DFT results

Within HSE, the (11-20) Zr4GeC2As surface (P-6m2) (5.0 Å film) is found to have a work function of 3.45 eV.
Within r²SCAN, the (0001) TiCo3 surface (P63/mmc) (18.5 Å film) (remark: doubtful) is found to have a work function of 4.84 eV.